Calculated properties

With SCAN+rVV10, we obtain for ZnMn$_{2}$SnO$_{6}$ (space group R3) a maximum local spin moment of 4.310 μ_B.

Calculations on the (100) surface of CrAsTe (space group Pca21) (9.4 Å film) with DFT-LDA yield a maximum local spin moment of 3.507 μ_B.

With PBEsol+SOC, we obtain for BaRuSbO$_{6}$ (space group P312) (remark: doubtful: the moment doesn't fit the electron count, so bands are partly filled on this k-mesh) a maximum local spin moment of 1.867 μ_B and a maximum absolute site-resolved orbital moment m$_{orb}$ of 0.036 μ_B.

With r2SCAN meta-GGA, we obtain for Nb replacing Zn in ZnSiO$_{3}$ (space group Ibam) (with 12.5% niobium) (remark: doubtful: differences from other cells or methods may come from unequal k-meshes, smearings or other settings) a maximum local spin moment of 1.538 μ_B.

With DFT (PBEsol), we obtain for a (100)-oriented Cr$_{3}$Al$_{4}$ surface (space group I4/mmm) (6.0 Å slab) a maximum local spin moment of 3.418 μ_B.

Calculations on Mo replacing Ag in 2H delafossite AgAlO$_{2}$ (on 1 of 8 sublattice sites) with HSE06 hybrid DFT (remark: doubtful: two programs disagree under PBEsol) yield a maximum local spin moment of 2.558 μ_B.

With BEEF-vdW, we obtain for CaMn$_{2}$NAs (space group Cmcm) a maximum local spin moment of 3.150 μ_B.

With HSE06 hybrid DFT, we obtain for Sr$_{3}$IrO$_{6}$ (space group C2/m) a maximum local spin moment of 1.749 μ_B.